{"compound": "trigonal FeTiS2", "space_group": "P-3m1", "method": "r2SCAN+rVV10", "net magnetization [Bohr magnetons per atom]": 0.56}
{"compound": "monoclinic Si2O4N", "space_group": "Cm", "method": "r²SCAN", "net magnetization [Bohr magnetons per atom]": 0.00}
{"compound": "orthorhombic BeMnF4", "space_group": "Cmcm", "method": "r2SCAN+U", "net magnetization [Bohr magnetons per atom]": 0.00}
{"compound": "La2ZnN2I2", "space_group": "I-4m2", "method": "r2SCANh", "net magnetization [Bohr magnetons per atom]": 0.00}
{"compound": "rhombohedral La2MnFeO6", "space_group": "R-3", "method": "GGA-PBE", "net magnetization [Bohr magnetons per atom]": 0.70}
{"compound": "hexagonal Au2InGa2", "space_group": "P6_3/mmc", "method": "r²SCAN", "net magnetization [Bohr magnetons per atom]": 0.00}
{"compound": "orthorhombic K2CrP2", "space_group": "Ibam", "method": "r²SCAN", "net magnetization [Bohr magnetons per atom]": 0.00}
{"compound": "monoclinic CsSnICl2", "space_group": "Cm", "method": "HSE", "net magnetization [Bohr magnetons per atom]": 0.00}
{"compound": "trigonal Mg3Ta6O11", "space_group": "P-3m1", "method": "GGA-PBE", "net magnetization [Bohr magnetons per atom]": 0.00}
{"compound": "monoclinic K2LaBiTe4", "space_group": "P2/m", "method": "HSE06+D3", "net magnetization [Bohr magnetons per atom]": 0.00}
{"compound": "K3TeO3F3", "space_group": "R3", "method": "r2SCAN+rVV10", "net magnetization [Bohr magnetons per atom]": 0.00}
{"compound": "hexagonal KSc2InSe4", "space_group": "P-6m2", "method": "r2SCAN+rVV10", "net magnetization [Bohr magnetons per atom]": 0.00}
{"compound": "LiAlSiO4", "space_group": "I212121", "method": "r²SCAN", "net magnetization [Bohr magnetons per atom]": 0.00}
{"compound": "RaCdSbP", "space_group": "P4/nmm", "method": "GGA-PBE", "net magnetization [Bohr magnetons per atom]": 0.00}
{"compound": "Be2ScF7", "space_group": "C2", "method": "PBE0", "net magnetization [Bohr magnetons per atom]": 0.00}
{"compound": "orthorhombic CrSiS3", "space_group": "Cmce", "method": "GGA-PBE", "net magnetization [Bohr magnetons per atom]": 0.00}
{"compound": "monoclinic Lu2Mo3Si4", "space_group": "P2_1/c", "method": "GGA-PBE", "net magnetization [Bohr magnetons per atom]": 0.00}
{"compound": "orthorhombic La12Ni5Sn2", "space_group": "Imm2", "method": "r²SCAN", "net magnetization [Bohr magnetons per atom]": 0.00}
{"compound": "hexagonal Bi (elemental bismuth)", "space_group": "P6/mmm", "method": "r2SCAN+rVV10", "net magnetization [Bohr magnetons per atom]": 0.00}
{"compound": "orthorhombic Na2TiO3", "space_group": "Cmc2_1", "method": "r2SCANh", "net magnetization [Bohr magnetons per atom]": 0.00}
{"compound": "orthorhombic MgInPTe", "space_group": "Pmn2_1", "method": "HSE", "net magnetization [Bohr magnetons per atom]": 0.00}
{"compound": "hexagonal GdNi2Be3", "space_group": "P6/mmm", "method": "r²SCAN", "net magnetization [Bohr magnetons per atom]": 1.28}
{"compound": "tetragonal Ba2SnTcO6", "space_group": "P4/mmm", "method": "HSE", "net magnetization [Bohr magnetons per atom]": 0.00}
{"compound": "orthorhombic CsY2CuTe4", "space_group": "Cmcm", "method": "r²SCAN", "net magnetization [Bohr magnetons per atom]": 0.00}